Simulation summary

crystal  symmetry  functional  theoretical E_g (direct) [eV]
PaLiCsSe3  Cmcm  HSE  2.42